Relaxed structures from a DFT study of P on N's site in Al7BN8 (Cm)

They can include metastable forms and reference structures, such as a clean host or a free molecule. Learned potentials proposed many of the starting structures, and made any amorphous part.

A periodic cell (Al42B6N47P, charge +5, atomic moments summing to 0.5 μB), relaxed in r2SCAN with forces of up to 0.38 eV/Å left:
96
Lattice="9.7657 0 0.0055 4.8829 -9.1373 0.0027 -0.0177 0 -10.5579" pbc="T T T"
Al 9.888 -9.122 -10.488
Al 9.78 -6.096 -10.5
N 12.93 -6.147 -10.5
Al 9.862 -3.101 -10.489
Al 4.911 -3.025 -10.523
N 8.018 -2.999 -10.544
N 3.135 -0.001 -10.469
Al 5.01 -5.989 -10.429
N 13.252 -9.133 -10.319
P 0.311 -0.018 -10.224
N 5.567 -1.504 -9.651
Al 7.396 -7.613 -9.613
N 10.475 -7.611 -9.645
N 10.393 -4.603 -9.585
N 5.522 -4.475 -9.571
Al 7.394 -4.492 -9.584
Al 2.591 -1.554 -9.604
N 10.446 -1.51 -9.634
Al 12.349 -7.576 -9.513
Al 2.502 -4.676 -9.533
Al 7.442 -1.577 -9.528
Al 9.876 -7.602 -7.853
N 7.916 -7.703 -7.827
Al 4.984 -4.547 -7.796
Al 9.852 -4.542 -7.805
N 7.947 -4.399 -7.773
Al 5 -1.501 -7.839
Al 9.857 -1.532 -7.761
N 3.076 -1.415 -7.805
Al 4.963 -7.522 -7.717
N 12.852 -7.459 -7.718
N 3.069 -4.718 -7.744
N 7.964 -1.654 -7.735
N 5.716 -9.097 -7.033
B 7.37 -9.093 -7.045
N 10.464 -9.111 -7.014
Al 12.294 -9.131 -6.952
N 10.617 -6.077 -6.999
Al 7.405 -6.03 -6.979
Al 2.527 -3.068 -6.966
N 5.738 -3.021 -6.99
B 7.358 -3.037 -6.959
B 12.24 -6.062 -6.946
N 5.572 -6.039 -6.905
N 10.455 -3.034 -6.95
N 7.892 -9.081 -5.542
N 7.866 -3.038 -5.354
Al 9.777 -9.115 -5.326
N 12.743 -6.073 -5.329
N 8.041 -6.026 -5.257
Al 9.907 -6.036 -5.265
Al 5.024 -3.059 -5.255
Al 4.994 -9.128 -5.206
N 12.899 -9.121 -5.215
Al 4.869 -6.066 -5.203
N 3.156 -3.064 -5.238
Al 9.761 -3.033 -5.234
Al 2.552 -1.47 -4.604
Al 7.427 -7.566 -4.543
N 10.31 -7.61 -4.365
Al 12.2 -7.623 -4.414
N 5.448 -1.48 -4.388
Al 7.326 -1.494 -4.425
N 5.542 -7.591 -4.322
N 5.482 -4.586 -4.28
Al 7.364 -4.576 -4.334
Al 2.481 -4.52 -4.322
N 10.377 -4.516 -4.302
N 10.423 -1.531 -4.336
N 2.914 -1.334 -2.757
Al 4.756 -1.601 -2.683
Al 9.675 -7.459 -2.649
Al 9.8 -4.574 -2.558
Al 1.082 -1.663 -2.58
N 12.461 -7.898 -2.48
Al 5.793 -7.482 -2.545
N 7.746 -7.392 -2.529
N 7.9 -4.614 -2.454
Al 4.923 -4.55 -2.525
N 7.542 -1.25 -2.485
N 3.015 -4.544 -2.401
B 11.549 -9.134 -2.307
N 10.192 -9.105 -1.83
Al 7.671 -9.047 -1.655
N 10.358 -6.088 -1.684
N 5.437 -3 -1.713
Al 7.278 -2.98 -1.676
Al 8.608 -0.036 -1.652
Al 12.192 -6.206 -1.637
N 5.745 -5.971 -1.582
B 7.357 -5.879 -1.6
N 10.706 -3.192 -1.604
N 0.672 -0.03 -1.507
B 2.403 -3.556 -1.408
N 7.878 -6.062 -0.077
N 3.016 -3.149 -0.068

A periodic cell (Al42B6N47P), relaxed in r2SCAN with forces of up to 0.13 eV/Å left:
96
Lattice="9.7657 0 0.0055 4.8829 -9.1373 0.0027 -0.0177 0 -10.5579" pbc="T T T"
Al 4.989 -6.096 -10.549
N 12.884 -6.087 -10.535
N 8.001 -3.051 -10.538
Al 9.872 -3.042 -10.548
N 3.128 -0.001 -10.537
Al 5.004 -0.001 -10.508
N 5.484 -7.645 -9.67
Al 7.349 -7.641 -9.682
N 10.365 -7.532 -9.702
N 5.484 -1.606 -9.705
Al 2.467 -1.499 -9.686
N 10.368 -1.494 -9.669
Al 12.249 -7.573 -9.627
Al 2.48 -4.603 -9.648
N 5.483 -4.566 -9.632
N 10.367 -4.571 -9.63
Al 7.362 -4.536 -9.645
Al 7.367 -1.564 -9.631
Al 9.729 -7.4 -7.979
Al 4.848 -1.736 -7.982
Al 5.017 -7.578 -7.884
Al 4.949 -4.626 -7.857
Al 9.831 -4.512 -7.856
Al 9.9 -1.559 -7.883
N 7.843 -7.703 -7.83
N 12.887 -7.439 -7.814
N 3.042 -4.69 -7.806
N 7.924 -4.45 -7.805
N 8.004 -1.697 -7.819
N 2.962 -1.437 -7.835
B 7.315 -9.135 -7.008
N 5.545 -6.096 -6.968
Al 7.367 -6.07 -6.966
B 12.237 -6.08 -7.004
N 10.596 -6.021 -7.023
Al 2.483 -3.068 -6.97
N 5.717 -3.116 -7.027
B 7.348 -3.058 -7.007
N 10.427 -3.041 -6.967
N 0.812 0 -7.022
P 5.568 0.001 -6.99
Al 7.707 0 -6.977
N 12.73 -6.097 -5.4
N 7.846 -3.042 -5.402
Al 4.862 -6.092 -5.271
N 8.028 -6.092 -5.255
Al 9.909 -6.106 -5.259
N 3.145 -3.045 -5.258
Al 5.026 -3.032 -5.263
Al 9.744 -3.047 -5.27
N 2.894 0 -5.349
Al 0.218 -0.001 -5.216
N 8.12 0 -5.193
Al 4.764 0 -5.015
Al 12.26 -7.662 -4.36
N 5.494 -4.594 -4.371
Al 7.373 -4.6 -4.371
Al 2.49 -4.538 -4.374
N 10.378 -4.543 -4.368
Al 7.378 -1.477 -4.362
N 5.499 -7.561 -4.335
N 10.38 -7.609 -4.273
Al 7.359 -7.548 -4.336
Al 2.476 -1.59 -4.339
N 10.381 -1.578 -4.332
N 5.497 -1.529 -4.277
Al 4.946 -7.626 -2.57
Al 4.954 -4.568 -2.601
Al 9.838 -4.571 -2.598
Al 9.828 -1.513 -2.568
N 12.8 -7.741 -2.503
Al 9.841 -7.581 -2.515
N 7.923 -7.482 -2.502
N 7.921 -4.695 -2.529
N 3.038 -4.443 -2.532
N 3.04 -1.656 -2.505
Al 4.959 -1.556 -2.519
N 7.917 -1.396 -2.506
N 5.704 -6.09 -1.741
B 7.332 -6.084 -1.721
N 10.433 -6.053 -1.715
Al 12.267 -6.087 -1.701
B 2.449 -3.055 -1.724
N 5.55 -3.084 -1.719
Al 7.384 -3.051 -1.704
N 10.587 -3.048 -1.739
N 0.66 -0.001 -1.721
Al 2.501 0 -1.703
N 5.701 0 -1.713
B 7.329 0 -1.706
N 7.862 -6.079 -0.13
N 2.98 -3.061 -0.134
N 7.85 0 -0.105
Al 9.758 -6.04 -0.027
Al 4.876 -3.097 -0.031
Al 9.747 0 -0.008

A periodic cell (Al42B6N47P, charge +2), relaxed in r2SCAN with forces of up to 0.35 eV/Å left:
96
Lattice="9.7657 0 0.0055 4.8829 -9.1373 0.0027 -0.0177 0 -10.5579" pbc="T T T"
N 8.043 -9.11 -10.513
Al 5.016 -6.064 -10.536
N 12.91 -6.036 -10.541
Al 9.954 -3.038 -10.541
Al 5.035 -0.006 -10.521
Al 7.513 -1.435 -9.959
N 5.657 -1.61 -9.783
Al 7.352 -7.62 -9.654
N 10.387 -7.557 -9.672
Al 12.257 -7.53 -9.692
N 5.478 -7.616 -9.636
Al 2.489 -4.568 -9.645
N 10.376 -4.586 -9.618
N 5.522 -4.528 -9.59
Al 7.41 -4.532 -9.637
N 10.417 -1.467 -9.638
Al 2.537 -1.443 -9.637
N 7.886 -1.309 -8.09
Al 9.743 -7.506 -7.954
Al 6.119 -1.968 -8.039
Al 4.94 -7.587 -7.878
Al 4.897 -4.664 -7.852
Al 9.784 -1.485 -7.903
N 7.824 -7.686 -7.793
N 12.754 -7.374 -7.815
N 3.009 -4.624 -7.786
Al 9.888 -4.54 -7.838
N 7.968 -4.509 -7.717
N 3.072 -1.164 -7.681
P 4.722 -0.537 -7.239
N 5.623 -9.113 -7.006
Al 12.43 -8.995 -7.048
N 5.496 -6.13 -6.969
N 10.567 -6.097 -7
B 12.192 -6.05 -6.974
Al 2.511 -2.966 -6.958
N 10.415 -2.973 -7.015
B 7.201 -9.039 -6.928
Al 7.327 -6.144 -6.925
N 5.862 -3.352 -6.878
B 7.305 -3.623 -6.666
N 12.711 -6.084 -5.409
N 7.886 -3.156 -5.353
N 7.695 -9.103 -5.28
Al 4.835 -6.095 -5.258
Al 9.78 -3.067 -5.271
N 7.941 -0.019 -5.304
Al 4.99 -9.136 -5.23
N 7.976 -6.113 -5.215
Al 9.855 -6.107 -5.239
Al 4.982 -3.054 -5.205
N 3.118 -3.015 -5.241
Al 4.709 -0.05 -5.069
N 10.343 -7.664 -4.363
Al 12.223 -7.64 -4.377
N 10.38 -4.559 -4.364
Al 2.486 -4.535 -4.365
Al 7.36 -1.521 -4.361
N 5.421 -7.582 -4.335
Al 7.294 -7.559 -4.285
Al 7.347 -4.667 -4.266
N 5.471 -4.615 -4.33
Al 2.419 -1.562 -4.31
N 10.311 -1.563 -4.346
N 5.497 -1.535 -4.299
N 12.78 -7.716 -2.56
Al 4.928 -7.619 -2.559
Al 9.833 -7.588 -2.557
Al 4.94 -4.57 -2.565
Al 9.853 -4.568 -2.579
Al 9.822 -1.509 -2.56
N 7.918 -7.473 -2.484
N 7.937 -4.718 -2.488
N 3.035 -4.42 -2.522
N 3.045 -1.648 -2.5
Al 4.972 -1.552 -2.527
N 7.918 -1.404 -2.532
B 12.226 -9.066 -1.768
N 5.568 -9.131 -1.735
Al 7.406 -9.131 -1.688
N 10.592 -9.12 -1.737
N 5.709 -6.091 -1.723
B 7.343 -6.095 -1.697
N 10.435 -6.074 -1.721
Al 12.269 -6.065 -1.708
N 5.56 -3.082 -1.715
Al 7.397 -3.074 -1.715
B 2.465 -3.029 -1.736
N 10.615 -3.034 -1.74
N 12.813 -9.015 -0.248
N 7.875 -6.079 -0.098
N 3.007 -3.015 -0.083
Al 4.939 -9.094 -0.028
Al 9.771 -6.064 -0.019
Al 4.9 -3.071 -0.018
N 8.101 -3.057 0.001

A periodic cell (Al42B6N47P, charge +4), relaxed in r2SCAN with forces of up to 0.17 eV/Å left:
96
Lattice="9.7657 0 0.0055 4.8829 -9.1373 0.0027 -0.0177 0 -10.5579" pbc="T T T"
N 8.061 -9.118 -10.496
Al 5.062 -6.066 -10.539
Al 9.958 -3.067 -10.533
Al 12.384 -7.675 -9.946
N 10.518 -7.541 -9.798
N 5.635 -1.572 -9.826
Al 7.482 -1.569 -9.791
Al 7.35 -7.659 -9.654
Al 2.577 -1.515 -9.712
N 5.484 -7.645 -9.617
Al 2.52 -4.616 -9.649
N 10.419 -4.606 -9.609
N 5.507 -4.51 -9.594
Al 7.407 -4.541 -9.631
N 10.452 -1.496 -9.594
N 12.67 -7.886 -8.055
Al 5.309 -1.961 -8.141
Al 10.817 -7.438 -8.038
Al 4.815 -7.625 -7.906
Al 9.851 -4.516 -7.866
Al 9.855 -1.566 -7.867
N 3.468 -1.491 -7.922
Al 4.961 -4.668 -7.834
N 7.956 -4.515 -7.767
N 7.851 -1.787 -7.834
N 3.047 -4.653 -7.713
N 7.754 -7.97 -7.584
P 9.066 -9.073 -7.42
N 5.509 -6.19 -6.998
N 5.78 -3.194 -6.95
N 10.485 -3.005 -6.988
Al 7.698 -0.195 -6.988
N 5.51 -9.117 -6.896
Al 7.364 -6.092 -6.92
N 10.673 -5.975 -6.942
B 7.379 -3.196 -6.932
Al 2.569 -2.947 -6.944
B 12.14 -5.607 -6.707
B 6.899 -8.791 -6.537
N 12.728 -5.995 -5.38
N 7.876 -3.059 -5.407
Al 4.862 -6.062 -5.254
Al 9.762 -3.042 -5.261
N 7.564 -9.07 -5.205
N 12.799 -9.127 -5.244
N 7.97 -6.099 -5.216
Al 9.831 -6.073 -5.215
N 3.112 -2.973 -5.217
Al 4.982 -3.042 -5.231
Al 4.903 -9.13 -5.082
Al 9.52 -9.123 -5.131
N 10.32 -7.639 -4.394
Al 12.195 -7.613 -4.362
N 5.494 -4.581 -4.364
N 10.37 -4.533 -4.354
N 5.444 -1.468 -4.403
Al 7.326 -1.513 -4.36
N 5.389 -7.54 -4.301
Al 7.37 -4.58 -4.335
Al 2.474 -4.462 -4.296
Al 2.381 -1.568 -4.25
N 10.295 -1.565 -4.307
Al 7.255 -7.474 -4.199
Al 9.85 -7.583 -2.567
Al 4.968 -4.572 -2.588
Al 9.836 -4.559 -2.571
Al 4.959 -1.537 -2.583
N 7.902 -1.414 -2.558
N 12.771 -7.728 -2.541
Al 4.907 -7.608 -2.519
N 7.933 -7.462 -2.457
N 7.929 -4.713 -2.511
N 3.055 -4.411 -2.512
N 3.047 -1.643 -2.482
Al 9.81 -1.52 -2.53
N 10.598 -9.136 -1.781
N 5.574 -3.06 -1.771
B 7.351 -0.04 -1.796
N 5.577 -9.131 -1.728
Al 7.413 -9.124 -1.683
N 5.733 -6.084 -1.724
B 7.349 -6.088 -1.711
N 10.441 -6.061 -1.736
Al 12.274 -6.053 -1.72
Al 7.406 -3.069 -1.715
B 2.473 -3.044 -1.717
N 10.619 -3.039 -1.724
N 7.969 -0.074 -0.271
N 7.88 -6.104 -0.054
N 3.023 -3.065 -0.118
Al 4.911 -3.086 -0.091
Al 9.954 -9.117 -0.02
Al 9.781 -6.06 -0.029
N 12.984 -6.068 0
N 8.108 -3.096 0
Al 0.081 -0.022 -0.023

A periodic cell (Al42B6N47P, charge -2), relaxed in r2SCAN with forces of up to 0.41 eV/Å left:
96
Lattice="9.7657 0 0.0055 4.8829 -9.1373 0.0027 -0.0177 0 -10.5579" pbc="T T T"
Al 4.969 -6.079 -10.545
N 12.865 -6.093 -10.52
Al 9.852 -3.058 -10.541
N 7.982 -3.046 -10.524
Al 5.003 0 -10.524
N 5.482 -7.632 -9.684
Al 7.353 -7.635 -9.729
N 10.368 -7.551 -9.673
N 5.485 -1.585 -9.677
Al 2.47 -1.503 -9.732
N 10.365 -1.504 -9.681
Al 12.25 -7.585 -9.626
Al 2.467 -4.613 -9.622
N 5.469 -4.553 -9.616
N 10.353 -4.583 -9.614
Al 7.35 -4.526 -9.619
Al 7.367 -1.554 -9.63
Al 4.858 -1.682 -7.951
N 7.842 -7.689 -7.89
Al 4.991 -7.582 -7.9
Al 9.739 -7.455 -7.948
Al 9.874 -1.554 -7.897
N 2.961 -1.451 -7.894
N 12.863 -7.451 -7.812
N 3.033 -4.69 -7.783
Al 4.94 -4.615 -7.842
Al 9.823 -4.521 -7.839
N 7.916 -4.449 -7.782
N 7.979 -1.689 -7.816
N 5.649 -9.136 -7.077
B 7.294 -9.136 -7.063
N 5.543 -6.103 -6.98
Al 7.372 -6.101 -6.959
B 12.234 -6.076 -6.987
N 10.591 -6.025 -7.018
N 5.71 -3.11 -7.021
B 7.35 -3.064 -6.99
Al 2.488 -3.038 -6.961
N 10.425 -3.032 -6.977
Al 7.653 -0.001 -6.953
P 5.508 0.001 -6.831
N 2.813 0 -5.553
N 12.754 -6.089 -5.401
N 7.872 -3.05 -5.403
Al 4.888 -6.103 -5.263
Al 9.771 -3.035 -5.26
N 8.03 -6.12 -5.239
Al 9.913 -6.108 -5.245
N 3.147 -3.017 -5.241
Al 5.03 -3.029 -5.248
Al 0.269 0.001 -5.236
N 8.153 -0.001 -5.191
Al 4.635 0 -4.801
N 5.496 -4.6 -4.362
Al 7.379 -4.61 -4.36
Al 2.498 -4.528 -4.363
N 10.381 -4.537 -4.359
Al 12.283 -7.662 -4.346
N 5.527 -7.564 -4.329
Al 7.417 -7.642 -4.276
N 10.432 -7.566 -4.264
N 5.55 -1.572 -4.265
N 10.408 -1.572 -4.327
Al 2.533 -1.495 -4.278
Al 7.401 -1.478 -4.348
Al 4.983 -7.614 -2.563
Al 9.818 -4.598 -2.585
Al 4.936 -4.54 -2.587
Al 4.868 -1.495 -2.55
Al 9.868 -1.524 -2.56
N 12.833 -7.755 -2.487
Al 9.753 -7.643 -2.548
N 7.906 -4.629 -2.521
N 3.026 -4.511 -2.523
N 7.952 -1.387 -2.488
N 7.859 -7.287 -2.408
N 2.973 -1.852 -2.411
Al 2.594 -0.001 -1.868
N 10.407 -6.1 -1.71
Al 12.246 -6.129 -1.699
N 5.672 -6.043 -1.72
B 7.318 -6.022 -1.695
B 2.433 -3.119 -1.696
N 10.555 -3.095 -1.715
N 5.523 -3.037 -1.713
Al 7.361 -3.011 -1.703
N 0.71 0 -1.739
N 5.749 -0.001 -1.687
B 7.352 -0.002 -1.704
N 7.858 -6.036 -0.089
N 2.974 -3.103 -0.092
N 7.887 -0.001 -0.087
Al 4.902 -9.136 -0.034
Al 9.751 -6.06 -0.017
Al 4.867 -3.077 -0.02
N 3.15 0 -0.043

A periodic cell (Al42B6N47P, charge -4), relaxed in r2SCAN with forces of up to 0.34 eV/Å left:
96
Lattice="9.7657 0 0.0055 4.8829 -9.1373 0.0027 -0.0177 0 -10.5579" pbc="T T T"
Al 9.872 -9.131 -10.501
Al 4.97 -6.117 -10.542
N 12.868 -6.049 -10.506
N 3.111 -0.043 -10.509
N 10.353 -7.527 -9.672
N 5.506 -4.6 -9.668
Al 7.375 -4.55 -9.704
N 5.519 -1.581 -9.746
Al 7.384 -1.567 -9.689
N 10.401 -1.513 -9.672
N 5.473 -7.659 -9.644
Al 7.345 -7.673 -9.639
Al 12.24 -7.55 -9.594
N 10.406 -4.564 -9.632
Al 2.557 -4.485 -9.582
Al 2.529 -1.611 -9.614
Al 4.686 -1.9 -8.081
Al 4.965 -7.564 -7.859
Al 9.707 -7.458 -7.935
Al 4.849 -4.554 -7.904
N 7.953 -4.47 -7.882
Al 9.859 -4.532 -7.857
N 8.034 -1.693 -7.895
Al 9.938 -1.554 -7.876
N 7.82 -7.641 -7.795
N 12.845 -7.518 -7.778
N 2.965 -4.9 -7.712
N 2.854 -1.212 -7.726
Al 2.556 -3.069 -7.121
N 5.762 -3.137 -7.059
B 7.374 -3.065 -7.086
P 5.508 -0.136 -7.059
N 5.631 -9.087 -6.988
B 7.287 -9.072 -6.974
B 12.218 -6.165 -6.97
N 5.514 -6.052 -6.995
N 10.551 -6.083 -6.998
Al 7.345 -6.002 -6.958
N 10.461 -3.056 -6.971
Al 7.653 -0.081 -6.959
N 7.861 -3.047 -5.613
N 12.742 -6.153 -5.363
N 7.795 -9.084 -5.313
Al 4.881 -6.072 -5.272
N 3.173 -3.047 -5.324
Al 5.072 -3.031 -5.298
Al 9.725 -3.048 -5.25
Al 5.052 -9.127 -5.205
Al 9.876 -6.105 -5.246
N 8.001 -6.037 -5.223
N 8.077 -0.059 -5.16
Al 4.8 -0.014 -5.052
N 5.526 -4.583 -4.369
N 10.405 -4.564 -4.386
Al 2.511 -4.547 -4.42
Al 2.5 -1.578 -4.393
N 10.41 -1.549 -4.362
Al 12.255 -7.693 -4.325
N 5.487 -7.557 -4.324
N 10.368 -7.619 -4.278
Al 7.358 -7.521 -4.309
Al 7.449 -4.441 -4.281
Al 7.456 -1.646 -4.26
N 5.528 -1.536 -4.28
Al 4.925 -7.648 -2.556
Al 4.992 -4.574 -2.598
N 3.067 -4.457 -2.591
Al 9.739 -4.51 -2.634
N 3.062 -1.659 -2.563
Al 9.736 -1.581 -2.612
N 12.786 -7.673 -2.478
N 7.91 -7.56 -2.48
Al 9.819 -7.567 -2.515
Al 4.995 -1.554 -2.523
N 7.865 -4.921 -2.42
N 7.865 -1.183 -2.386
Al 7.457 -3.057 -1.891
B 2.473 -3.055 -1.792
N 10.608 -3.05 -1.762
N 10.554 -9.09 -1.695
B 12.215 -9.066 -1.662
B 7.337 -6.169 -1.683
N 5.674 -6.143 -1.718
N 10.412 -6.019 -1.73
Al 12.253 -6.025 -1.693
N 5.579 -3.086 -1.717
Al 2.491 -0.07 -1.696
N 0.643 -0.046 -1.735
N 2.977 -3.062 -0.313
N 12.75 -9.081 -0.061
N 7.876 -6.145 -0.091
N 8.043 -3.062 -0.061
Al 9.777 -6.036 -0.019
Al 4.859 -3.091 -0.01
Al 9.917 -3.049 -0.012
Al 9.764 -0.022 -0.002

A periodic cell (Al42B6N47P, charge -3, atomic moments summing to 0.4 μB), relaxed in r2SCAN with forces of up to 0.22 eV/Å left:
96
Lattice="9.7657 0 0.0055 4.8829 -9.1373 0.0027 -0.0177 0 -10.5579" pbc="T T T"
Al 4.972 -6.088 -10.548
N 12.866 -6.102 -10.528
Al 4.835 -3.08 -10.532
N 7.986 -3.05 -10.516
Al 9.854 -3.064 -10.543
Al 5.01 -0.003 -10.522
N 5.479 -7.639 -9.684
Al 7.352 -7.633 -9.727
N 10.364 -7.553 -9.671
N 5.504 -1.572 -9.688
Al 2.469 -1.496 -9.732
N 10.363 -1.506 -9.695
Al 12.245 -7.593 -9.624
Al 2.478 -4.616 -9.619
N 5.49 -4.581 -9.63
N 10.359 -4.591 -9.625
Al 7.358 -4.536 -9.612
Al 7.372 -1.555 -9.612
Al 4.763 -1.837 -7.996
N 7.83 -7.659 -7.892
Al 4.97 -7.561 -7.897
Al 9.723 -7.486 -7.937
Al 4.884 -4.532 -7.863
Al 9.909 -1.549 -7.895
N 2.868 -1.323 -7.879
N 12.841 -7.483 -7.808
N 2.976 -4.798 -7.77
N 7.952 -4.453 -7.784
Al 9.851 -4.538 -7.84
N 8.015 -1.699 -7.811
N 5.615 -9.106 -7.067
B 7.266 -9.12 -7.075
N 5.519 -6.061 -7.002
Al 7.354 -6.075 -6.972
N 10.568 -6.065 -7.011
B 12.213 -6.114 -6.997
N 5.81 -3.134 -6.979
B 7.388 -3.078 -6.974
Al 2.551 -3.04 -7.034
N 10.465 -3.043 -6.99
Al 7.636 -0.031 -6.958
P 5.477 -0.096 -6.883
N 7.689 -9.116 -5.546
N 12.75 -6.105 -5.393
N 7.917 -3.054 -5.379
Al 4.884 -6.092 -5.28
Al 9.899 -6.109 -5.252
N 3.165 -3.017 -5.271
Al 5.053 -3.029 -5.256
Al 9.806 -3.037 -5.273
Al 5.131 -9.129 -5.239
N 8.017 -6.111 -5.244
N 8.132 -0.006 -5.189
Al 4.649 -0.007 -4.839
N 5.497 -4.6 -4.352
Al 7.381 -4.605 -4.359
Al 2.508 -4.53 -4.385
N 10.39 -4.544 -4.363
Al 12.279 -7.662 -4.347
N 5.515 -7.558 -4.336
Al 7.408 -7.637 -4.292
N 10.425 -7.574 -4.283
N 5.56 -1.575 -4.258
N 10.413 -1.564 -4.336
Al 2.539 -1.493 -4.303
Al 7.411 -1.49 -4.341
Al 9.747 -7.659 -2.563
Al 4.981 -7.613 -2.57
Al 9.818 -4.6 -2.592
Al 4.933 -4.536 -2.58
Al 9.871 -1.53 -2.567
N 12.831 -7.759 -2.489
N 7.904 -4.627 -2.52
N 3.024 -4.516 -2.537
Al 4.865 -1.495 -2.548
N 7.956 -1.392 -2.483
N 7.855 -7.288 -2.424
N 2.967 -1.857 -2.43
Al 2.596 -0.005 -1.879
N 10.637 -9.136 -1.688
N 10.404 -6.109 -1.723
Al 12.244 -6.131 -1.706
N 5.671 -6.048 -1.725
B 7.319 -6.025 -1.7
B 2.431 -3.12 -1.702
N 10.549 -3.099 -1.724
N 5.511 -3.038 -1.692
Al 7.352 -3.011 -1.688
N 0.709 -0.001 -1.749
B 7.354 -0.004 -1.702
N 8.038 -9.133 -0.053
N 7.864 -6.042 -0.102
N 2.953 -3.105 -0.124
N 7.892 -0.002 -0.091
Al 9.755 -6.067 -0.021
Al 0.02 -0.002 -0.04

A periodic cell (Al42B6N47P, charge -1, atomic moments summing to 0.4 μB), relaxed in r2SCAN with forces of up to 0.54 eV/Å left:
96
Lattice="9.7657 0 0.0055 4.8829 -9.1373 0.0027 -0.0177 0 -10.5579" pbc="T T T"
Al 4.979 -6.089 -10.551
N 12.876 -6.091 -10.534
N 7.993 -3.05 -10.537
Al 9.863 -3.053 -10.548
Al 5.008 -0.001 -10.518
N 5.485 -7.639 -9.678
Al 7.352 -7.639 -9.702
N 10.368 -7.546 -9.68
N 5.484 -1.593 -9.687
Al 2.469 -1.503 -9.704
N 10.367 -1.501 -9.676
Al 12.253 -7.579 -9.633
Al 2.472 -4.609 -9.644
N 5.474 -4.56 -9.63
N 10.358 -4.582 -9.628
Al 7.354 -4.533 -9.642
Al 7.367 -1.561 -9.638
Al 9.741 -7.444 -7.954
Al 4.855 -1.704 -7.964
N 7.845 -7.699 -7.857
Al 4.998 -7.583 -7.894
Al 4.944 -4.62 -7.855
Al 9.828 -4.519 -7.853
Al 9.88 -1.555 -7.891
N 2.962 -1.447 -7.861
N 12.869 -7.448 -7.817
N 3.036 -4.692 -7.804
N 7.921 -4.45 -7.802
N 7.985 -1.689 -7.824
N 5.669 -9.136 -7.051
N 5.545 -6.102 -6.983
Al 7.371 -6.083 -6.97
B 12.236 -6.083 -7.003
N 10.594 -6.024 -7.029
Al 2.485 -3.058 -6.971
N 5.711 -3.113 -7.029
B 7.348 -3.065 -7.005
N 10.425 -3.037 -6.979
B 2.417 0.001 -7.034
Al 7.666 -0.001 -6.965
P 10.401 -9.129 -6.877
N 2.844 0 -5.451
N 12.748 -6.093 -5.407
N 7.865 -3.047 -5.412
Al 4.878 -6.098 -5.275
N 8.032 -6.099 -5.253
Al 9.916 -6.099 -5.259
N 3.15 -3.039 -5.257
Al 5.034 -3.039 -5.259
Al 9.76 -3.041 -5.27
Al 0.241 -0.001 -5.23
N 8.138 -0.003 -5.195
Al 9.575 -9.136 -4.86
Al 12.278 -7.659 -4.357
N 5.499 -4.604 -4.367
Al 7.379 -4.599 -4.369
Al 2.496 -4.539 -4.373
N 10.382 -4.536 -4.365
Al 7.396 -1.483 -4.357
N 5.515 -7.563 -4.336
Al 7.388 -7.581 -4.321
N 10.419 -7.572 -4.277
Al 2.504 -1.559 -4.324
N 5.536 -1.564 -4.279
N 10.397 -1.575 -4.332
Al 4.963 -7.621 -2.57
Al 9.829 -4.589 -2.593
Al 4.947 -4.549 -2.595
Al 9.846 -1.52 -2.567
N 12.818 -7.747 -2.497
Al 9.795 -7.625 -2.546
N 7.881 -7.384 -2.459
N 7.914 -4.666 -2.528
N 3.033 -4.476 -2.531
N 2.997 -1.757 -2.462
Al 4.912 -1.515 -2.549
N 7.937 -1.394 -2.498
Al 2.546 -0.002 -1.77
N 5.686 -6.068 -1.735
B 7.322 -6.061 -1.714
N 10.414 -6.088 -1.719
Al 12.251 -6.107 -1.706
B 2.439 -3.083 -1.716
N 5.531 -3.051 -1.72
N 10.569 -3.071 -1.731
Al 7.368 -3.033 -1.708
N 0.687 -0.001 -1.734
N 5.732 0 -1.698
B 7.345 -0.001 -1.707
N 7.86 -6.063 -0.114
N 2.977 -3.079 -0.118
N 7.874 -0.001 -0.097
Al 9.756 -6.059 -0.025
Al 4.873 -3.083 -0.027
Al 0.003 -0.001 -0.026
N 3.151 -0.002 -0.007
